Relaxed structures from a DFT study of CH3OH adsorbed on Ru(0001) precovered with 2.0 CH2CHCHCH2 per nm²

They can include metastable forms and reference structures, such as a clean host or a free molecule. Learned potentials proposed many of the starting structures, and made any amorphous part.

A slab (C9H16ORu64), relaxed in rev-vdW-DF2 with the first 32 atoms held:
90
Lattice="10.8425 0 0 -5.4212 9.3898 0 0 0 22.5" pbc="T T F"
Ru 0 1.565 6
Ru 2.711 1.565 6
Ru 5.421 1.565 6
Ru 8.132 1.565 6
Ru -1.355 3.912 6
Ru 1.355 3.912 6
Ru 4.066 3.912 6
Ru 6.777 3.912 6
Ru -2.711 6.26 6
Ru 0 6.26 6
Ru 2.711 6.26 6
Ru 5.421 6.26 6
Ru -4.066 8.607 6
Ru -1.355 8.607 6
Ru 1.355 8.607 6
Ru 4.066 8.607 6
Ru 1.355 0.783 8.138
Ru 4.066 0.783 8.138
Ru 6.777 0.783 8.138
Ru 9.487 0.783 8.138
Ru 0 3.13 8.138
Ru 2.711 3.13 8.138
Ru 5.421 3.13 8.138
Ru 8.132 3.13 8.138
Ru -1.355 5.477 8.138
Ru 1.355 5.477 8.138
Ru 4.066 5.477 8.138
Ru 6.777 5.477 8.138
Ru -2.711 7.825 8.138
Ru 0 7.825 8.138
Ru 2.711 7.825 8.138
Ru 5.421 7.825 8.138
Ru -0.005 6.266 10.248
Ru -0.006 1.566 10.27
Ru 2.72 1.564 10.265
Ru 5.43 1.56 10.27
Ru 8.142 1.555 10.281
Ru -1.338 3.914 10.274
Ru 1.358 3.896 10.262
Ru 4.077 3.913 10.266
Ru 6.782 3.918 10.283
Ru -2.71 6.253 10.273
Ru 2.722 6.263 10.258
Ru 5.432 6.253 10.274
Ru -4.048 8.59 10.26
Ru -1.363 8.606 10.276
Ru 1.361 8.609 10.255
Ru 4.072 8.609 10.274
Ru 6.791 0.783 12.313
Ru 5.414 3.136 12.32
Ru 2.745 3.158 12.307
Ru 1.384 5.462 12.34
Ru 4.106 5.454 12.316
Ru 6.774 5.485 12.325
Ru -2.698 7.782 12.344
Ru 0.006 7.838 12.32
Ru 5.417 7.813 12.348
Ru 1.343 0.808 12.368
Ru 4.094 0.8 12.394
Ru 9.474 0.774 12.354
Ru 8.113 3.126 12.361
Ru -0.008 3.178 12.354
Ru -1.369 5.447 12.351
Ru 2.716 7.826 12.384
C -0.113 4.704 14.188
C -5.286 9.36 14.156
C 2.658 0.02 14.323
C 1.245 6.848 14.302
H 0.268 7.416 14.342
H -1.053 5.302 14.402
H 5.562 8.246 14.371
H -2.767 8.283 14.381
C 1.38 0.66 14.489
C 1.132 5.43 14.474
C 2.452 7.617 14.533
H 10.067 0.419 14.601
C 3.921 0.673 14.566
H 7.769 2.011 14.566
O 8.117 2.926 14.704
H -0.231 3.735 14.706
H 4.723 0.057 14.983
H 1.338 1.605 15.04
H 3.869 1.674 15.011
H 1.933 4.911 15.012
H 3.283 7.058 14.984
H 2.305 8.608 14.979
H 6.15 3.562 15.117
H 7.464 4.728 15.435
C 7.176 3.671 15.508
H 7.235 3.33 16.554

A slab (C9H16ORu64), relaxed in rev-vdW-DF2 with the first 32 atoms held:
90
Lattice="10.8425 0 0 -5.4212 9.3898 0 0 0 22.5" pbc="T T F"
Ru 0 1.565 6
Ru 2.711 1.565 6
Ru 5.421 1.565 6
Ru 8.132 1.565 6
Ru -1.355 3.912 6
Ru 1.355 3.912 6
Ru 4.066 3.912 6
Ru 6.777 3.912 6
Ru -2.711 6.26 6
Ru 0 6.26 6
Ru 2.711 6.26 6
Ru 5.421 6.26 6
Ru -4.066 8.607 6
Ru -1.355 8.607 6
Ru 1.355 8.607 6
Ru 4.066 8.607 6
Ru 1.355 0.783 8.138
Ru 4.066 0.783 8.138
Ru 6.777 0.783 8.138
Ru 9.487 0.783 8.138
Ru 0 3.13 8.138
Ru 2.711 3.13 8.138
Ru 5.421 3.13 8.138
Ru 8.132 3.13 8.138
Ru -1.355 5.477 8.138
Ru 1.355 5.477 8.138
Ru 4.066 5.477 8.138
Ru 6.777 5.477 8.138
Ru -2.711 7.825 8.138
Ru 0 7.825 8.138
Ru 2.711 7.825 8.138
Ru 5.421 7.825 8.138
Ru 2.711 1.548 10.284
Ru 0.002 1.561 10.269
Ru 5.438 1.562 10.281
Ru 8.137 1.56 10.271
Ru -1.346 3.903 10.272
Ru 1.357 3.898 10.253
Ru 4.067 3.91 10.268
Ru 6.785 3.918 10.27
Ru 5.425 6.241 10.284
Ru -2.697 6.255 10.276
Ru 0.002 6.255 10.262
Ru 2.714 6.255 10.268
Ru -4.066 8.605 10.271
Ru -1.343 8.61 10.261
Ru 1.363 8.597 10.263
Ru 4.075 8.597 10.254
Ru 4.102 0.785 12.325
Ru 6.753 0.766 12.345
Ru -0.017 3.15 12.338
Ru 2.748 3.095 12.332
Ru 5.429 3.109 12.309
Ru -1.358 5.48 12.342
Ru 6.803 5.493 12.317
Ru -2.675 7.807 12.313
Ru 2.688 7.848 12.336
Ru 5.467 7.787 12.335
Ru -0.028 7.852 12.316
Ru 1.387 0.769 12.385
Ru 9.475 0.796 12.377
Ru 8.11 3.163 12.359
Ru 1.34 5.503 12.376
Ru 4.096 5.465 12.384
C 0.178 4.636 14.167
C 2.955 9.295 14.181
H 2.68 3.501 14.332
C 2.703 4.634 14.29
H 5.468 8.158 14.321
C -5.358 9.294 14.277
H 0.148 3.525 14.38
H 2.946 8.175 14.353
C 9.64 0.562 14.489
H 6.889 2.731 14.458
C 1.44 5.296 14.491
C 1.34 0.513 14.552
H -0.714 5.118 14.606
C 3.987 5.236 14.553
H 7.489 0.355 14.657
O 7.779 3.035 14.783
H 4.77 4.558 14.904
H -3.277 9.236 14.879
H 7.249 5.063 15.016
H 1.325 1.473 15.081
H 9.614 1.494 15.059
H 1.421 6.229 15.062
H 3.981 6.199 15.078
C 7.592 4.196 15.612
H -2.276 4.433 16.057
H 6.87 3.978 16.414

A slab (C9H16ORu64), relaxed in rev-vdW-DF2 with the first 32 atoms held:
90
Lattice="10.8425 0 0 -5.4212 9.3898 0 0 0 22.5" pbc="T T F"
Ru 0 1.565 6
Ru 2.711 1.565 6
Ru 5.421 1.565 6
Ru 8.132 1.565 6
Ru -1.355 3.912 6
Ru 1.355 3.912 6
Ru 4.066 3.912 6
Ru 6.777 3.912 6
Ru -2.711 6.26 6
Ru 0 6.26 6
Ru 2.711 6.26 6
Ru 5.421 6.26 6
Ru -4.066 8.607 6
Ru -1.355 8.607 6
Ru 1.355 8.607 6
Ru 4.066 8.607 6
Ru 1.355 0.783 8.138
Ru 4.066 0.783 8.138
Ru 6.777 0.783 8.138
Ru 9.487 0.783 8.138
Ru 0 3.13 8.138
Ru 2.711 3.13 8.138
Ru 5.421 3.13 8.138
Ru 8.132 3.13 8.138
Ru -1.355 5.477 8.138
Ru 1.355 5.477 8.138
Ru 4.066 5.477 8.138
Ru 6.777 5.477 8.138
Ru -2.711 7.825 8.138
Ru 0 7.825 8.138
Ru 2.711 7.825 8.138
Ru 5.421 7.825 8.138
Ru -0.006 1.576 10.231
Ru 2.72 1.552 10.253
Ru 5.431 1.559 10.262
Ru 8.143 1.557 10.283
Ru -1.353 3.915 10.283
Ru 1.368 3.898 10.293
Ru 4.068 3.908 10.278
Ru 6.789 3.905 10.276
Ru 0.014 6.245 10.256
Ru -2.694 6.257 10.268
Ru 2.71 6.256 10.255
Ru 5.429 6.26 10.269
Ru -4.056 8.601 10.28
Ru -1.352 8.608 10.27
Ru 1.363 8.608 10.264
Ru 4.07 8.607 10.274
Ru 4.107 0.823 12.324
Ru 6.773 0.814 12.311
Ru 9.497 0.773 12.331
Ru 0.002 3.135 12.333
Ru 5.45 3.14 12.31
Ru -1.37 5.485 12.345
Ru 1.37 5.458 12.32
Ru 4.112 5.482 12.311
Ru 6.743 5.487 12.32
Ru -2.726 7.782 12.346
Ru 5.445 7.789 12.317
Ru 1.352 0.775 12.382
Ru 8.122 3.129 12.362
Ru 2.76 3.153 12.438
Ru 2.735 7.831 12.389
Ru -0.009 7.857 12.374
C 0.255 1.624 14.161
C -1.204 7.002 14.176
H 0.091 2.731 14.348
C 1.32 7.037 14.311
H -1.194 5.89 14.388
H 1.292 5.913 14.354
C 1.576 1.103 14.478
C 2.756 1.962 14.458
C 0.048 7.688 14.493
H -0.6 1.06 14.58
C 2.74 3.387 14.606
H 7.386 4.075 14.563
H -2.109 7.443 14.636
C 2.598 7.656 14.56
H 3.707 1.444 14.675
O 8.064 3.372 14.724
H 3.394 7.007 14.936
H 1.65 0.158 15.024
H 1.823 3.844 14.989
H 3.657 3.864 14.961
H 0.019 8.63 15.05
H 2.571 8.642 15.039
H 6.59 1.916 15.095
C 7.485 2.358 15.569
H 8.246 1.579 15.697
H 7.229 2.789 16.549

A slab (C9H16ORu64), relaxed in rev-vdW-DF2 with the first 32 atoms held:
90
Lattice="10.8425 0 0 -5.4212 9.3898 0 0 0 22.5" pbc="T T F"
Ru 0 1.565 6
Ru 2.711 1.565 6
Ru 5.421 1.565 6
Ru 8.132 1.565 6
Ru -1.355 3.912 6
Ru 1.355 3.912 6
Ru 4.066 3.912 6
Ru 6.777 3.912 6
Ru -2.711 6.26 6
Ru 0 6.26 6
Ru 2.711 6.26 6
Ru 5.421 6.26 6
Ru -4.066 8.607 6
Ru -1.355 8.607 6
Ru 1.355 8.607 6
Ru 4.066 8.607 6
Ru 1.355 0.783 8.138
Ru 4.066 0.783 8.138
Ru 6.777 0.783 8.138
Ru 9.487 0.783 8.138
Ru 0 3.13 8.138
Ru 2.711 3.13 8.138
Ru 5.421 3.13 8.138
Ru 8.132 3.13 8.138
Ru -1.355 5.477 8.138
Ru 1.355 5.477 8.138
Ru 4.066 5.477 8.138
Ru 6.777 5.477 8.138
Ru -2.711 7.825 8.138
Ru 0 7.825 8.138
Ru 2.711 7.825 8.138
Ru 5.421 7.825 8.138
Ru 0 1.558 10.269
Ru 2.709 1.565 10.263
Ru 5.43 1.562 10.261
Ru 8.132 1.561 10.288
Ru -1.352 3.915 10.269
Ru 1.361 3.916 10.282
Ru 4.071 3.917 10.259
Ru 6.785 3.905 10.27
Ru -2.698 6.267 10.257
Ru 0.007 6.259 10.293
Ru 2.72 6.256 10.277
Ru 5.424 6.254 10.26
Ru -4.052 8.6 10.255
Ru -1.343 8.608 10.27
Ru 1.351 8.598 10.263
Ru 4.071 8.605 10.265
Ru 1.331 0.805 12.309
Ru 9.507 0.807 12.319
Ru 0.006 3.082 12.319
Ru 2.705 3.142 12.335
Ru 5.387 3.148 12.331
Ru 8.184 3.131 12.343
Ru -1.349 5.454 12.344
Ru 4.045 5.479 12.318
Ru 0.014 7.822 12.333
Ru 2.731 7.803 12.303
Ru -2.698 7.853 12.331
Ru 4.053 0.8 12.383
Ru 6.808 0.751 12.41
Ru 6.761 5.445 12.377
Ru 1.366 5.489 12.364
Ru 5.41 7.84 12.392
C 4.258 2.178 14.195
C -2.732 4.889 14.181
C -4.016 7.066 14.286
H -3.02 7.606 14.33
C 5.727 0.123 14.447
H 5.165 2.832 14.368
H -1.768 5.454 14.377
C 4.424 0.766 14.492
C 6.896 5.64 14.491
C 6.987 0.794 14.575
H 3.368 2.66 14.635
H 1.111 4.331 14.623
C 5.658 7.866 14.562
H 0.29 8.424 14.646
H 8.181 3.894 14.655
O 1.189 5.312 14.7
H 7.837 0.194 14.918
H -5.011 8.887 14.916
H 3.623 0.245 15.026
H 6.986 1.813 14.973
H 3.254 5.233 15.109
H 6.104 5.162 15.077
H 4.829 7.359 15.067
C 2.318 5.647 15.528
H 2.391 6.743 15.528
H 2.156 5.28 16.553
